Formula, Space group, Case, Functional, Remark, Result
hexagonal lanthanum(III) oxide, P-3m1, "Hf replacing La paired with an O-site vacancy, charge -3, spin 1, on the O site with 4 La at a mean 2.39 Å, about Cs symmetry, nucleus: La with 6 O at 2.40 to 3.03 Å, 3.69 Å from the atom with the most spin, mean of 2 alike", PBEsol on HSE06 geometries, the ground state is unsure, local spin population from Voronoi analysis 0.294 electrons
h-boron nitride, P63/mmc, "B-on-N antisite defect paired with Si replacing B, +1 charge state, lattice parameters fixed at experimental values", DFT (r2SCAN), -, average partial charge from Bader analysis of 3 boron atoms 3.0 Å away from the defect center 2.22 e; average partial charge from Bader analysis of 2 boron atoms 3.4 Å away from the defect center 2.21 e; QTAIM charge of a single N atom 3.4 Å away from the defect centre -2.18 e; average partial charge from Bader analysis of 3 nitrogen atoms 3.5 Å away from the defect center -2.20 e; QTAIM charge of a single N atom 3.9 Å away from the defect centre -2.22 e
hydrogen-free a-SiOC containing 9 at.% carbon (Si42C10O64 cell), -, "reaction Si-O + CH3OH → Si-OCH3 + H-O of one molecule with one Si-O bond, scission of a representative 1.67 Å bond, with 3 O and 1 C around the attacked silicon and 2 Si subtending 131° at the leaving oxygen", rev-vdW-DF2 on r2SCAN+rVV10 geometries, not checked against measurements; the glass is a bond-switching model; other bonds change too, reactant complex energy with respect to the isolated molecule and the empty glass -0.51 eV
a single Au adatom on W(110) under 1.5% of biaxial tension, -, -, r2SCAN+rVV10, -, "nearest-neighbour distance to W at the saddle point for the most facile hop 2.62 Å; adatom height at the transition state of the easiest hop, relative to the clean surface's outermost atom 2.19 Å; q_Bader at the saddle point of the easiest hop -0.52 e; Hirshfeld spin moment (absolute value) of the diffusing adatom at the top of the lowest hopping barrier 0.00 μ_B"
Cu, Fm-3m, "cleavage through a sheet of Te on Cu sites in the (100) plane, 3.92 Te per nm² or 1 per 4 primitive cells of the plane, neutral cell, cut between atomic planes 1.79 Å apart", DFT (r2SCAN), not checked against measurements, ideal work of separation to form two relaxed surfaces 1.779 J/m^2
parallel-plate capacitor of wurtzite-type AlN(0001) with both Pt(111) plates grounded, -, "8 cation planes thick, fcc Pt strained to fit the film, single domain, with 1/3 F added for each outermost cation at its top interface, polarized away from the top interface", TASK on r2SCAN+rVV10 geometries, not checked against measurements; an interface reacted; an electrode reconstructed in the reference capacitor, top-contact Schottky barrier for electrons minus that of the stoichiometric contact -0.46 eV
amorphous In-Ga-Zn oxide (In:Ga:Zn = 4:1:1), -, "O atom (bonded to 2 In and 1 Ga; 3.11 Å from the defect) (the lower in coupling of 2 such) at an O vacancy (charge +2; the missing O was bonded to 3 In; nearest metals In at 2.3 Å, In at 2.5 Å, In at 2.8 Å, In at 3.0 Å and In at 3.1 Å)", DFT (r2SCAN), such values missed their lab check; a learned potential made the glass, C_Q(¹⁷O) 4.90 MHz; EFG asymmetry parameter η 0.81
polar orthorhombic (Pca21) Hf0.75Zr0.25O2 with Ga on 6.25% of the cation sites and compensating vacancies on 1.56% of the O sites, -, "zero external stress, single Hf23Zr7Ga2O63 SQS cell, concerted ferroelectric switching by O migration across the cation layers via Pbcm", HSE06 on r2SCAN+rVV10 geometries, not checked against measurements, ΔE_sw (switching barrier) 176.4 meV per formula unit
"Si0.5Ge0.5(100)-(2×1), with one H on each dimer atom", -, "etch step (*Ge)2(*SiH)Ge• + CH3F(g) → (*Ge)2(*SiH)GeF + CH3(g) (the dangling bond taking F from CH3F), 1.22 nm² cell", transition-state theory on rev-vdW-DF2//r2SCAN+rVV10, r2SCAN+rVV10 missed its lab check on barriers; one random arrangement of the alloy; semilocal DFT tends to lower or remove radicals' barriers, log10 of the rate of passage through the TS in s⁻¹ per free site from the gas-phase reactant at 1 Torr and 25 °C -7.4; log10 of the rate of passage through the TS in s⁻¹ per free site from the gas-phase reactant at 1 Torr and 250 °C -2.4; log10 of the rate of passage through the TS in s⁻¹ per free site from the gas-phase reactant at 1 Torr and 600 °C 0.6; decadic logarithm of the barrier-crossing rate constant in s⁻¹ from the adsorbed state at 25 °C -1.2; decadic logarithm of the barrier-crossing rate constant in s⁻¹ from the adsorbed state at 250 °C 4.9
monoclinic As2Se3, P21/c, interstitial Cr, DD-RSH-CAM, a lower state may be missing; less sure for a partly filled d or f shell; this method missed its lab check, (2+/+) defect level above the top of the valence band 1.52 eV; (2+/+) defect level below the bottom of the conduction band 0.63 eV
near-interface carbon interstitial in Al2O3/4H-SiC(0001), -, "5.4 Å into the 4H-SiC from interface 2 (4H-SiC C face (000-1) against Al2O3), q=+2 bonding 1 C + 2 Si, q=-2 bonding 4 Si", hybrid DFT (HSE06), one site in one model; its depth differs with its charge; this method missed its lab check, "isotropic C-13 hyperfine coupling of the atom with the largest spin density, charge state -1 37.0 MHz"
non-crystalline In–Ga–Zn oxide with [In]:[Ga]:[Zn] = 1:3:6, -, "Zn atom (bonded to 4 O; 3.29 Å from the defect) at an O vacancy (charge +2; the missing O was bonded to 2 Ga and 1 Zn; nearest metals Ga at 1.6 Å, Ga at 2.0 Å, Zn at 2.4 Å, Ga at 3.3 Å and Zn at 3.3 Å)", DFT (r2SCAN), such values missed their lab check; a learned potential made the glass; includes a lasting rearrangement of the glass, electric quadrupole interaction constant C_Q(⁶⁷Zn) 30.3 MHz; EFG asymmetry parameter η 0.75
non-crystalline In–Ga–Zn oxide with [In]:[Ga]:[Zn] = 1:1:2, -, "O atom (bonded to 1 In and 2 Ga; 2.63 Å from the defect) at interstitial H (charge -1; as H on metal; nearest metals Zn at 1.6 Å, In at 1.9 Å, Ga at 2.5 Å, Ga at 3.0 Å and Ga at 3.4 Å)", HSE06 on r2SCAN geometries, such values missed their lab check; a learned potential made the glass; usually not the lowest form at this charge; includes a lasting rearrangement of the glass, C_Q(¹⁷O) 6.33 MHz
"aqueous oxidation of the Ge-Ge bond of GeH2-Ge on an edge of a ten-atom cage cut from germanium and capped with H, as on a (100) face (a cluster model of germanium) by H2O2", -, "3 extra explicit waters, c(etchant) = 1 mol/L, oxidation in one step", B3LYP-D4/C-PCM, "this method missed its lab check; B3LYP-D4 and ωB97M-V disagree, so the saddle may be misplaced; ωB97M-V's barriers for Ge and SiGe are far above those from measured etch rates", Gibbs energy change at 25 °C on going from the structure at the foot of the ωB97M-V barrier to the one at its top 138.9 kJ mol⁻¹
hafnium diboride, P6/mmm, "Zr in solid solution, chemical potentials bounded by the elemental phases or spontaneous vacancy formation, competing compounds not considered", RPBE on r2SCAN geometries, the same calculation in r2SCAN missed its lab check; may not be converged with the cell's size; this route is in doubt, "activation energy for Hf-vacancy-mediated diffusion at equilibrium under Hf-rich conditions, referenced to the most stable site 10.69 eV; equilibrium E_a for Hf-vacancy-assisted diffusion from the ground-state site, B-rich 7.75 eV"
silicon, -, "substitutional S atom paired with a substitutional Zn atom, charge +1, spin 1/2, about Cs symmetry, nucleus: S with 3 Si at 2.34 to 2.35 Å and 1 Zn at 2.59 Å, part of the defect, 4.03 Å from the atom with the most spin", DD-PBE0 on HSE06 geometries, probably depends on the cell's size, C_Q(³³S) 16.9 MHz; local spin population from Voronoi analysis 0.006 electrons
HfZrO4, Pc, "N on O's site next to Ta on Hf's site, polar orthorhombic phase, Hf and Zr in alternate (001) planes, charge -1, spin 1/2, on the O site with 2 Hf and 2 Zr at a mean 2.19 Å, about C1 symmetry, nucleus: Zr with 7 O at 2.04 to 2.25 Å, 3.46 Å from the atom with the most spin", DD-PBE0 on HSE06 geometries, -, local spin population from Voronoi analysis 0.013 electrons
clean GaSb(110) surface, -, "etch step *Ga + *SbH2 + HCl(g) → *Ga-Cl + SbH3(g) (HCl turning SbH2 into SbH3; once the site has reacted with 2 HCl), supercell cross-section 1.58 nm²", r2SCAN+rVV10, -, zero-point contribution to the adsorption energy of the reactant 0.03 eV; ΔZPE of reaction (isolated reactants to isolated products) -0.01 eV
"Hf(NEtMe)4 adsorbed on hydroxylated β-Ga2O3(010), with 5.8 terminal OH and 5.8 bridging OH per nm²", -, "coverage 0.49 per nm², reacted: HfC12H34N4 (with H2 from the surface, on O)", HSE06-D3//r2SCAN+rVV10, not checked against measurements; other products may be lower, reactive adsorption energy relative to the gas-phase molecule (negative = exothermic) -2.95 eV
polar orthorhombic (Pca21) HfO2 with Sc on 6.25% of the cation sites and compensating vacancies on 1.56% of the O sites, -, "film orientation (111), biaxial strain -1%, one Hf30Sc2O63 SQS, switching path: uniform, via Pbcm, oxygen through the cation planes", DFT (r2SCAN), not checked against measurements, "ΔE_sw (switching barrier) 173.3 meV per formula unit; energy of the polarization-reversed state with respect to the starting state, for a fixed dopant arrangement 4.7 meV per formula unit; spontaneous polarisation along c, taken as half the switched charge 67.8 μC cm⁻²"
InGaAs2, -, "PKA on the As sublattice, CuAu-ordered zinc blende, struck atom bonded to 2 Ga and 2 In, 144-atom supercell at 0 K, kick about 3° off [1-11] and 5° off the nearest bond, aimed 0.2 Å wide of the Ga atom 2.5 Å ahead, single trajectory following a 9.95 eV recoil", r2SCAN molecular dynamics, -, kinetic energy of the primary knock-on atom at 7.46 fs 8.96 eV; kinetic energy of the primary knock-on atom at 9.8 fs 8.08 eV; kinetic energy of the primary knock-on atom at 12.27 fs 6.81 eV; kinetic energy of the primary knock-on atom at 18.07 fs 2.98 eV; kinetic energy of the primary knock-on atom at 28.89 fs 0.07 eV; kinetic energy of the primary knock-on atom at 39.48 fs 0.38 eV
amorphous GeSe, -, "reaction Ge-Ge + H2 → Ge-H + H-Ge of one molecule with one Ge-Ge bond, at one 2.55 Å bond picked as typical, with the attacked Ge bonded to 2 Se and 2 Ge, and the leaving Ge to 3 Se and 1 Ge at angles of 105°, 115° and 132° to the bond", transition-state theory on r2SCAN+rVV10, not checked against measurements; a learned potential made the glass; other bonds change too; a higher saddle may lie on the way; no tunnelling or back reaction, log10(A/s⁻¹) at 25 °C (ZPE term included in A) 13.3; log10 of the rate constant in s⁻¹ from the pre-reaction complex at 400 °C 4.4; log10(A/s⁻¹) at 400 °C (ZPE term included in A) 12.7; log10 of the rate constant in s⁻¹ from the pre-reaction complex at 900 °C 7.7; log10(A/s⁻¹) at 900 °C (ZPE term included in A) 12.4
Al(CH3)3* dissociation to Al(CH3)2* and CH3* on the Al-terminated Al3Ta(110) surface at a precoverage of 15.1 F nm⁻², -, cell cross-section 1.4 nm^2, RPBE//rev-vdW-DF2, "the surface itself rearranges; the layer rearranges into a lower form than its reference; the layer has a lower arrangement that the search missed; counts from the reactant's rearranged layer; the top may be too high, as its layer is in a higher form than the reactant's; the search may have missed a lower arrangement of the layer; may include a further rebuilding of the surface; the path may rise further; only an estimate, as no saddle converged", forward activation barrier from the adsorbed reactant 0.76 eV
aluminum nitride, -, "Cr replacing Al, neutral charge state, spin moment 3 μ_B, defect density 1×10²⁰ cm⁻³, orientationally averaged", r2SCAN + T-matrix and Boltzmann transport, this method missed its lab check; leaves out scattering by the defect's spin or reorientation, lattice thermal conductivity at 300 K with a boundary scattering length of 20 nm 29.4 W m-1 K-1; lattice thermal conductivity at 300 K with a boundary scattering length of 100 nm 60.3 W m-1 K-1; lattice thermal conductivity at 300 K with a boundary scattering length of 1000 nm 94.5 W m-1 K-1
Ge vacancy near the interface between SiO2 and relaxed Si0.25Ge0.75(001), -, "d_int = 6.1 Å in Si0.25Ge0.75 (interface #2), 1NN shell: 3 Ge, 1 Si", hybrid DFT (HSE06), one site in one model, "total spin moment in charge state +1 1 μ_B; d_min(Ge–Ge) across the vacancy, q = +1 3.41 Å; maximum on-site spin moment from Hirshfeld partitioning, on Si, charge state +1 0.45 μ_B"
bare Ir(111), -, "band of the antisymmetric C-H stretch of CH3 bonded to N (the highest in wavenumber of 3 such; 2 modes per cell) at the reacting site after the step Ti(NMe2)4 → Ti(NMe2)3* + NMe2*, 1.0 nm² cell", DFT-PBEsol, such values missed their lab check in r2SCAN+rVV10; the product may have lower forms, intensity-weighted band center in the harmonic approximation 3039 cm^-1
the reaction Rh(EtCp)(chd)* → Rh(cyclo[C(CHCH3)CHCHCHCH])(chd)* + H* on Rh(111) precovered with 7.6 O per nm², -, "1.57 nm² cell, chd: 1,3-cyclohexadiene", harmonic transition-state theory on rev-vdW-DF2, "this method missed its lab check on clean surfaces' barriers; the layer has a lower arrangement that the search missed; the barrier may be too high, as the path starts above the reactants' lowest state; counts from the reactant's rearranged layer; the top may be too high, as its layer is in a higher form than the reactant's; the search may have missed a lower arrangement of the layer; any barrier to entering the layer is left out; may be too fast, as any rise to the separated fragments isn't counted", "common logarithm of the reaction probability per surface collision from the gas phase at 300 °C, layer blocking not included -0.2"
reaction in which aqueous H2O2 oxidizes the germanium–germanium bond of the Ge(GeH3)(SiH3)(OH)-GeH3 cluster model for SiGe, -, "3 extra explicit waters, c(etchant) = 1 mol/L, oxidation in one step", LC-ωPBE-D3(BJ)/SMD//B3LYP-D4, this method missed its lab check; the change with temperature is unreliable; a lower path may exist; ωB97M-V's barriers for Ge and SiGe are far above those from measured etch rates, "log10 k (Eyring, per bond, k in s⁻¹, 80 °C, 1 M etchant) -14.1"
a Si dangling bond (backed by three Si) near the interface of SiO2 on Si(001), -, "0.7 Å into the Si from interface 2, total charge 0, reaction: Si• + H2 → Si-H + H", HISS, one path at one site in one model; an end point may not be fully relaxed; the same calculation in HSE06 missed its lab check, energy of the separated products relative to the separated reactants 1.04 eV
hafnium dioxide, Pca21, "F replacing O paired with Sc replacing Hf, ground-state configuration in each charge state", DFT (r2SCAN), not checked against measurements, "relaxation volume ΔV_rel of the -2 charge state, Fermi energy at the valence band edge 5.3 Å³; relaxation volume for q = -2, E_F at the CBM 1.7 Å³; ∂E^f/∂ε_biax, (001) plane, tensile ε > 0, q = -2, E_F = VBM 9 meV/%; first derivative of the defect formation energy with respect to tensile strain, [100] uniaxial stress, q = -2, Fermi level pinned at the top of the valence band 39 meV/%"
c-indium sesquioxide, -, "Ge replacing In paired with N replacing O, charge +3, C1 symmetry, local vibrational mode: the highest of 2, mainly a stretch of O-N", DFT (r2SCAN), "its lab check passed, but had no case like this", ν_harm 1084 cm^-1; harmonic vibrational frequency with the defect's ¹⁴N replaced by ¹⁵N 1066 cm^-1; ¹⁸O-labelled mode wavenumber in the harmonic approximation (label replacing one ¹⁶O at 1.36 Å from the N of the defect) 1055 cm^-1
InP, F-43m, "Si on P's site at the In core of the Lomer edge dislocation, Burgers vector 1/2⟨110⟩, line along ⟨110⟩, glide plane (001), core structure: 5/7 ring, one defect per 16.7 Å of line", HSE06 on r2SCAN geometries, "the same calculation in r2SCAN missed its lab check in Si; the core shifts or is rebuilt, so it depends on the defects' spacing; includes the potential of a charged line, which depends on the cell; the crystal between the cell's cores is strongly sheared", "defect–dislocation binding energy at midgap E_F, q = +1 at the core and q = -1 in the bulk, positive for attraction 0.74 eV; dislocation binding energy of the defect with charge -1, positive if attractive 0.56 eV"